DFT results

Formula, Symmetry, Theory, Result
SrOsO₄, "Pbcm, No. 57", r2SCAN meta-GGA, average QTAIM charge of Sr 1.66 e; average QTAIM charge of Os 2.55 e; average QTAIM charge of O -1.05 e
VMnIrAl, "F4̄3m, No. 216", r2SCAN meta-GGA, average QTAIM charge of V 1.18 e; average QTAIM charge of Mn -0.37 e; average QTAIM charge of Ir -2.91 e; average QTAIM charge of Al 2.10 e
C₁₀H₁₆N₄O₈P₂, "P1̄, No. 2", r2SCAN+rVV10, average QTAIM charge of C 0.31 e; average QTAIM charge of H 0.41 e; average QTAIM charge of P 3.87 e; average QTAIM charge of O -1.51 e; average QTAIM charge of N -1.30 e
KCrVBr₆, "P3̄1c, No. 163", r2SCAN+U+rVV10, average QTAIM charge of K 0.86 e; average QTAIM charge of Cr 1.50 e; average QTAIM charge of V 1.37 e; average QTAIM charge of Br -0.62 e
Mn3Co4Ge, I4/mmm, r2SCAN meta-GGA, average QTAIM charge of Mn 0.52 e; average QTAIM charge of Co -0.37 e; average QTAIM charge of Ge -0.07 e
Mo₂TcSe₄, "P1̄, No. 2", r2SCAN meta-GGA, average QTAIM charge of Mo 0.99 e; average QTAIM charge of Tc 0.46 e; average QTAIM charge of Se -0.61 e
MoNi₄Pd₃, "I4/mmm, No. 139", r2SCAN meta-GGA, average QTAIM charge of Mo 0.87 e; average QTAIM charge of Ni 0.04 e; average QTAIM charge of Pd -0.34 e
wurtzite AlP, -, r2SCAN meta-GGA, average QTAIM charge of Al 2.19 e; average QTAIM charge of P -2.19 e
Fe₄Ni₁₅Si, "P4/mmm, No. 123", r2SCAN meta-GGA, average QTAIM charge of Fe 0.53 e; average QTAIM charge of Ni -0.17 e; average QTAIM charge of Si 0.39 e
Ba3Pt2, P-3m1, r2SCAN meta-GGA, average QTAIM charge of Ba 1.12 e; average QTAIM charge of Pt -1.68 e
CsMo₂O₂(PO₄)(P₂O₇), "P2₁, No. 4", r2SCAN+U, average QTAIM charge of Cs 0.93 e; average QTAIM charge of Mo 2.71 e; average QTAIM charge of P 3.90 e; average QTAIM charge of O -1.39 e
Cs₃CaPb₂Cl₉, "P3̄m1, No. 164", r2SCAN+rVV10, average QTAIM charge of Cs 0.90 e; average QTAIM charge of Ca 1.58 e; average QTAIM charge of Pb 1.33 e; average QTAIM charge of Cl -0.77 e
KAg₂IBr₈, "P1̄, No. 2", r2SCAN+rVV10, average QTAIM charge of K 0.83 e; average QTAIM charge of Ag 0.65 e; average QTAIM charge of I 0.81 e; average QTAIM charge of Br -0.37 e
NaMgMoF₆, "P3̄1c, No. 163", r2SCAN+U, average QTAIM charge of Na 0.92 e; average QTAIM charge of Mg 1.79 e; average QTAIM charge of Mo 2.16 e; average QTAIM charge of F -0.81 e
ScMnRu, "Imma, No. 74", r2SCAN meta-GGA, average QTAIM charge of Sc 1.52 e; average QTAIM charge of Mn -0.09 e; average QTAIM charge of Ru -1.43 e
SrPd2Au4, I4/mmm, r2SCAN meta-GGA, average QTAIM charge of Sr 1.46 e; average QTAIM charge of Pd -0.03 e; average QTAIM charge of Au -0.35 e
CoRhPd₂As₂, "P4̄m2, No. 115", r2SCAN meta-GGA, average QTAIM charge of Co 0.20 e; average QTAIM charge of Rh -0.25 e; average QTAIM charge of Pd 0.00 e; average QTAIM charge of As 0.03 e
Na₃Ti₂VTe₆, "C2/m, No. 12", r2SCAN+rVV10, average QTAIM charge of Na 0.84 e; average QTAIM charge of Ti 1.50 e; average QTAIM charge of V 1.13 e; average QTAIM charge of Te -1.11 e
CeAm₂O₄, "Pbam, No. 55", r2SCAN+U, average QTAIM charge of Ce 2.08 e; average QTAIM charge of Am 1.72 e; average QTAIM charge of O -1.38 e
Ta₄Fe₄Si₇, "I4/mmm, No. 139", r2SCAN meta-GGA, average QTAIM charge of Ta 1.05 e; average QTAIM charge of Fe -0.35 e; average QTAIM charge of Si -0.40 e
Bi₄Ir₆O₁₉, "I23, No. 197", r2SCAN meta-GGA, average QTAIM charge of Bi 2.04 e; average QTAIM charge of Ir 1.86 e; average QTAIM charge of O -1.02 e
Nb₇Ni₆ μ phase, -, r2SCAN meta-GGA, average QTAIM charge of Nb 0.63 e; average QTAIM charge of Ni -0.74 e
RbErZnS3, Cmcm, r2SCAN+rVV10, average QTAIM charge of Rb 0.83 e; average QTAIM charge of Er 1.97 e; average QTAIM charge of Zn 0.85 e; average QTAIM charge of S -1.22 e
HfCoCu, "Cmcm, No. 63", r2SCAN meta-GGA, average QTAIM charge of Hf 1.50 e; average QTAIM charge of Co -1.07 e; average QTAIM charge of Cu -0.42 e
Mg₂MnTiN₄, "P2/m, No. 10", r2SCAN meta-GGA, average QTAIM charge of Mg 1.72 e; average QTAIM charge of Mn 1.66 e; average QTAIM charge of Ti 2.09 e; average QTAIM charge of N -1.80 e
Pd2Pt3Zn3, Immm, r2SCAN meta-GGA, average QTAIM charge of Pd -0.14 e; average QTAIM charge of Pt -0.56 e; average QTAIM charge of Zn 0.66 e
Cu₃MnGa₂Se₆, "Fdd2, No. 43", r2SCAN meta-GGA, average QTAIM charge of Cu 0.46 e; average QTAIM charge of Mn 1.11 e; average QTAIM charge of Ga 1.06 e; average QTAIM charge of Se -0.77 e
Li₂AuSn₂, "I4₁/amd, No. 141", r2SCAN meta-GGA, average QTAIM charge of Li 0.87 e; average QTAIM charge of Au -1.33 e; average QTAIM charge of Sn -0.21 e
BaSnO₃, "R3̄, No. 148", r2SCAN meta-GGA, average QTAIM charge of Ba 1.59 e; average QTAIM charge of Sn 2.50 e; average QTAIM charge of O -1.36 e
Ta4GaP, P4/mcc, r2SCAN meta-GGA, average QTAIM charge of Ta 0.68 e; average QTAIM charge of Ga -1.09 e; average QTAIM charge of P -1.64 e
V₂WRu₉, "R3m, No. 160", r2SCAN meta-GGA, average QTAIM charge of V 1.17 e; average QTAIM charge of W 0.90 e; average QTAIM charge of Ru -0.36 e
Sr₃Cu₄Al₂, "C2/m, No. 12", r2SCAN meta-GGA, average QTAIM charge of Sr 1.28 e; average QTAIM charge of Cu -1.19 e; average QTAIM charge of Al 0.47 e